hexagonal Y5Ge3C [P63/mcm]
functional: DFT-r2SCAN
V/N: 22.6 Å3/atom